First-principles data

Ge1 Ru1 Ta1 (P-6m2) by PBEsol+DMFT → maximum long-time d-shell magnetic moment in the paramagnetic phase 0.041 μB, instantaneous d-shell moment (maximum over sites) 1.478 μB, ratio of the quasiparticle effective mass to the band mass 1.058
Li1 Ni2 P2 (I4/mmm) by PBEsol+DMFT → maximum long-time d-shell magnetic moment in the paramagnetic phase 0.058 μB, instantaneous d-shell moment (maximum over sites) 0.990 μB, ratio of the quasiparticle effective mass to the band mass 1.221
LuNbAl4 (F-43m) by PBEsol+DMFT → maximum long-time d-shell magnetic moment in the paramagnetic phase 0.087 μB, instantaneous d-shell moment (maximum over sites) 1.749 μB, ratio of the quasiparticle effective mass to the band mass 1.085
Ta2FeZn3 (R-3m) by PBEsol+DMFT (remark: not the ground state) → maximum long-time d-shell magnetic moment in the paramagnetic phase 1.008 μB, instantaneous d-shell moment (maximum over sites) 1.971 μB, ratio of the quasiparticle effective mass to the band mass 1.670
Nb1 W3 (P4/mmm) by PBEsol+DMFT → maximum long-time d-shell magnetic moment in the paramagnetic phase 0.000 μB, instantaneous d-shell moment (maximum over sites) 1.695 μB, ratio of the quasiparticle effective mass to the band mass 1.015
C3 Si2 Ti1 (P3m1), under an applied pressure of 15 GPa by PBEsol+DMFT → maximum long-time d-shell magnetic moment in the paramagnetic phase 0.044 μB, instantaneous d-shell moment (maximum over sites) 1.474 μB
Fe3CoMn2 (P4/mmm), at 2.5 GPa by PBEsol+DMFT → maximum long-time d-shell magnetic moment in the paramagnetic phase 0.791 μB, instantaneous d-shell moment (maximum over sites) 2.143 μB, ratio of the quasiparticle effective mass to the band mass 1.903
Hf2 Mn1 Pt4 V1 (Cmmm) by PBEsol+DMFT → maximum long-time d-shell magnetic moment in the paramagnetic phase 3.604 μB, instantaneous d-shell moment (maximum over sites) 3.741 μB
B2 NiMn (Pm-3m), uniaxial strain ε = +0.8% along [110] by PBEsol+DMFT → maximum long-time d-shell magnetic moment in the paramagnetic phase 3.641 μB, instantaneous d-shell moment (maximum over sites) 3.773 μB
Al6 Fe1 Mn3 (Amm2) by PBEsol+DMFT → maximum long-time d-shell magnetic moment in the paramagnetic phase 1.566 μB, instantaneous d-shell moment (maximum over sites) 2.338 μB, ratio of the quasiparticle effective mass to the band mass 2.709
Cl6 Pd1 S2 (P-1), under an applied pressure of 2 GPa by PBEsol+DMFT → maximum long-time d-shell magnetic moment in the paramagnetic phase 0.000 μB, instantaneous d-shell moment (maximum over sites) 0.812 μB
Mo2 S5 Se1 Sn1 (Cm) by PBEsol+DMFT → maximum long-time d-shell magnetic moment in the paramagnetic phase 0.000 μB, instantaneous d-shell moment (maximum over sites) 1.722 μB